DFT results

Task: estimate the transition-state theory on optB88-vdW//r2SCAN+rVV10 result for the reaction O-H* + HfCp(NMe2)3 → O-Hf(C5H5)(NMe2)2* + HNMe2 (HfCp(NMe2)3 = (cyclopentadienyl)tris(dimethylamido)hafnium) at a full inhibitor layer of butylphosphonic acid (bound by BuPO3H2 + OH* → PC4H10O3* + H2O; 3.4 per nm²), less one molecule per cell, on a-SiO2 with a surface OH coverage of 4.1 per nm² (1.45 nm² slab cell, gas phase at 10 Pa) (remark: not checked against measurements; a spectator ligand has slipped on or left its metal; one patch of a glass that a learned potential made; the slab has a lower form; with estimated vibrations).
Answer: base-10 logarithm of the per-site net rate in s⁻¹ at 150 °C, assuming no competing reactions -3.7, base-10 logarithm of the per-site net rate in s⁻¹ at 250 °C, assuming no competing reactions -3.5 and base-10 logarithm of the per-site net rate in s⁻¹ at 350 °C, assuming no competing reactions -3.7